Computed values

At the r2SCAN+rVV10 level, a 4-layer stack of InSe in AbbA BccB CaaC AbbA stacking (sites labeled bottom to top, uppercase for anions, external vertical field D/ε0, upward taken as positive, frozen geometry, potential in the vacuum above minus that below, external linear potential removed) (remark: not checked against measurements) shows a potential step under an external out-of-plane electric field of 2 V/nm of 5774.8 mV.

According to rev-vdW-DF2, a parallel bilayer of BN in Ab Bc stacking (sites lettered from the bottom, anions in capitals, in an applied vertical field D/ε0, positive upward, atoms held fixed, steps are vacuum above minus below, without the applied field's own drop) (remark: not checked against measurements) has a potential step under an external out-of-plane electric field of 2 V/nm of 973.0 mV.